DFT results

B2 CuGd, (110) slab, 7.3 Å thick film | HSEsol | work function 3.2 eV
HgS2Zn (No. 26) | DFT (LDA) (remark: doubtful: it includes the strain energy of another functional's geometry) | energy of mixing ΔE_mix (reference states: ZnS and HgS, both in space group P63mc) 14.31 meV per atom
CGe10Si5 (No. 1) | DFT-PBEsol (remark: doubtful: it relaxed to a cell whose proportions differ from the given one's by over 8%) | density of states within about 0.4 eV of the Fermi energy 0.070 states/eV per atom
Cd3Hg2Te5 (No. 44), (100) slab, 6.9 Å thick film | PET-OMat-S (machine-learned potential) | E_surf 0.2 J/m^2
CoCrS2Br2 (P21/m) | r2SCAN+rVV10 | net spin moment 0.5 μB/atom
InTi3 (No. 59) | DFT-HSE06 (remark: doubtful: it includes the strain energy of another functional's geometry) | ΔEf -0.2 eV atom⁻¹
K2CdGeSe4 (I-42m), (100) surface, 7.9 Å film | HISS | calculated direct gap Eg,dir 3.593 eV
Mg3Ir2CuIn3 (P-62m), (10-10) surface, 19.8 Å film | vdW-DF-cx (remark: doubtful: it includes the strain energy of another functional's geometry) | E_surf 1.6 J/m^2
YNb2B6 (P6/mmm), (10-10) surface, 9.4 Å film | HISS (remark: doubtful: it includes the strain energy of another functional's geometry) | E_surf 4.1 J/m^2
Ca4Mg (P-421c) | DFT-HSE06 | calculated band gap Eg 0.0 eV
TiV7 (R-3m), neutral V vacancy (next to 1 Ti and 13 V), 32-atom cell, Ti-rich | SOGGA (remark: doubtful: it includes the strain energy of another functional's geometry) | energy of formation 2.5 eV
Au2Ga2HfLa (No. 187), (11-20) slab, 6.7 Å thick film | SG4 | density of states within about 0.2 eV of the Fermi energy 0.844 states/eV per atom
InN6Sc2Y3 (No. 65), (010) slab, 14.2 Å thick film | GAM | EA 3.1 eV
GePdY2 (No. 11) | DFT-r2SCAN | ΔEf -1.0 eV atom⁻¹
Br4Cs2I2Th (No. 139) | DFT-HSE06 | average electron effective mass 1.15 m_e
AgCuAl2Te4 (I-4), P substituting for Te, 1 in 16 | DFT-HSE06 (remark: doubtful: the cell isn't fully relaxed) | energy of substitution 1.4 eV
GaLaPd2 (No. 194), (10-10) slab, 3.8 Å thick film | vdW-DF3-opt1 | density of states within about 0.2 eV of the Fermi energy 0.778 states/eV per atom
AuNSr2 (No. 11), (110) slab, 8.9 Å thick film | PET-OMat-S (machine-learned potential) | E_surf 0.7 J/m^2
Zn2TiO4 (Fd-3m), Li substituting for Zn, 1 in 8 | WC (remark: doubtful: the moment doesn't fit the electron count, so bands are partly filled on this k-mesh) | total magnetic moment per cell 0.584 Bohr magnetons | largest local spin magnetic moment μ_spin 0.039 Bohr magnetons
Ni2PtSc3 (No. 123), (110) slab, 9.0 Å thick film | BEEF-vdW (remark: doubtful: it includes the strain energy of another functional's geometry) | E_surf 1.3 J/m^2
Ca2In3 (No. 43), (100) slab, 8.1 Å thick film | DFT-HSE06 | work function 3.4 eV
Mo5V2 (No. 12), (100) slab, 9.6 Å thick film | HISS (remark: doubtful: it includes the strain energy of another functional's geometry) | E_surf 3.8 J/m^2
Pt3Au2Cu4 (C2/m), (001) surface, 15.6 Å film | DFT-r2SCAN | work function 5.1 eV
Ni2PdPt (No. 166), (11-20) slab, 6.7 Å thick film | DFT-HSE06 | density of states within about 0.2 eV of the Fermi energy 0.260 states/eV per atom | spin polarisation of the electronic states near the Fermi level 20.38 % | largest local spin magnetic moment μ_spin 1.286 Bohr magnetons
CHf2N3Nb2 (No. 123), Ti substitutional on Hf (Ti_Hf) (next to 6 N), 1-in-8 replacement | DFT-HSE06 | density of states within about 0.4 eV of the Fermi energy 0.341 states/eV per atom
La2IrPd (Amm2), (010) surface, 7.9 Å film | mBEEF | density of states within about 0.2 eV of the Fermi energy 0.751 states/eV per atom
MgScRhPt (F-43m), (110) surface, 4.5 Å film | MS-B86bl (remark: doubtful: it includes the strain energy of another functional's geometry) | E_surf 1.5 J/m^2
CdPo (F-43m), (110) surface, 11.8 Å film | N12-SX | IP 5.0 eV
ZrNi3S3 (R-3), Pd substituting for Ni, 1 in 12 | DFT-PBEsol (remark: doubtful: the cells may be in different spin or electronic states, so their differences needn't come from the stated change) | energy of substitution 0.5 eV
HfIrIn (P-62m), neutral Hf vacancy, 27-atom cell, from the pure elements | DFT-HSE06 (remark: doubtful: it includes the strain energy of another functional's geometry) | energy of formation 4.0 eV
NbSe2 (No. 194), W substitutional on Nb (W_Nb) (site 1 of 2), 6.25% W-doped | rVV10 | density of states within about 0.4 eV of the Fermi energy 0.645 states/eV per atom
Ga3In5Se7Te (No. 156), Hg substitutional on In (Hg_In) (site 5 of 5), 1-in-15 replacement | r2SCAN+D3(BJ) | energy of substitution 1.5 eV